- SiP2O7 [Pa-3]: revPBE+D3 calculated bandgap 5.70 eV